Formula & System & Theory & Remark & Result \\
\hline
amorphous oxide of In and Zn in the atomic ratio 1:3 & O atom (bonded to 1 In and 3 Zn; 3.13 Å from the defect) at an O vacancy (charge 0; the missing O was bonded to 2 In and 2 Zn; nearest metals In at 1.4 Å, Zn at 2.1 Å, In at 2.7 Å, Zn at 3.2 Å and Zn at 3.3 Å) & r²SCAN & not checked against measurements; a learned potential made the glass; includes a lasting rearrangement of the glass; with the core hole its sign may differ & initial-state O 1s binding-energy shift (relative to its element's mean in the defect-free film) -0.08 eV; initial-state O 1s binding-energy shift (relative to the same atom without the defect) -0.15 eV \\
a-In–Ga–Zn–O with cation ratio In:Ga:Zn = 2:2:1 & Zn atom (bonded to 4 O at 1.89 to 2.05 Å), undefected host, quenched structure no. 2 & HSE06 on r2SCAN geometries & such values missed their lab check; a learned potential made the glass & quadrupole coupling C_Q of ⁶⁷Zn -18.2 MHz \\